Calculated properties

Task: estimate the r2SCAN meta-GGA result for tetragonal Sc$_5$PdIn$_4$ (space group P4/mmm).
Answer: interband imaginary permittivity ε″ at 0.5 eV 43, interband imaginary permittivity ε″ at 0.75 eV 32, interband imaginary permittivity ε″ at 1 eV 26, interband imaginary permittivity ε″ at 1.25 eV 21, interband imaginary permittivity ε″ at 1.5 eV 16 and interband imaginary permittivity ε″ at 2 eV 15

Task: estimate the r2SCAN meta-GGA result for cubic YScRhCu (space group F$\bar{4}$3m).
Answer: interband imaginary permittivity ε″ at 0.5 eV 86, interband imaginary permittivity ε″ at 0.75 eV 29, interband imaginary permittivity ε″ at 1 eV 16, interband imaginary permittivity ε″ at 1.25 eV 12, interband imaginary permittivity ε″ at 1.5 eV 9.0 and interband imaginary permittivity ε″ at 2 eV 9.5

Task: estimate the r2SCAN meta-GGA result for cubic HfTiMoRh (space group F$\bar{4}$3m).
Answer: interband imaginary permittivity ε″ at 0.5 eV 66, interband imaginary permittivity ε″ at 0.75 eV 37, interband imaginary permittivity ε″ at 1 eV 28, interband imaginary permittivity ε″ at 1.25 eV 31, interband imaginary permittivity ε″ at 1.5 eV 36 and interband imaginary permittivity ε″ at 2 eV 24

Task: estimate the r2SCAN meta-GGA result for monoclinic LaRhGe (space group P2$_1$/c).
Answer: interband imaginary permittivity ε″ at 0.5 eV 77, interband imaginary permittivity ε″ at 0.75 eV 48, interband imaginary permittivity ε″ at 1 eV 33, interband imaginary permittivity ε″ at 1.25 eV 25, interband imaginary permittivity ε″ at 1.5 eV 24 and interband imaginary permittivity ε″ at 2 eV 17

Task: estimate the r2SCAN meta-GGA result for orthorhombic Sr$_2$Au$_2$Ge$_3$ (space group Cmcm).
Answer: interband imaginary permittivity ε″ at 0.5 eV 25, interband imaginary permittivity ε″ at 0.75 eV 16, interband imaginary permittivity ε″ at 1 eV 19, interband imaginary permittivity ε″ at 1.25 eV 16, interband imaginary permittivity ε″ at 1.5 eV 14 and interband imaginary permittivity ε″ at 2 eV 18

Task: estimate the r2SCAN meta-GGA result for tetragonal LaCo$_2$Al$_9$ (space group I4$_1$/amd).
Answer: interband imaginary permittivity ε″ at 3 eV 19 and interband imaginary permittivity ε″ at 5 eV 9.1

Task: estimate the r2SCAN meta-GGA result for orthorhombic La$_4$Ir$_3$Ga (space group Pmm2).
Answer: interband imaginary permittivity ε″ at 0.5 eV 58, interband imaginary permittivity ε″ at 0.75 eV 49, interband imaginary permittivity ε″ at 1 eV 38, interband imaginary permittivity ε″ at 1.25 eV 26, interband imaginary permittivity ε″ at 1.5 eV 27 and interband imaginary permittivity ε″ at 2 eV 24

Q: What does r2SCAN meta-GGA give for Heusler Rh$_2$HfAl?
A: The interband imaginary permittivity ε″ at 3 eV is 12 and the interband imaginary permittivity ε″ at 5 eV is 15.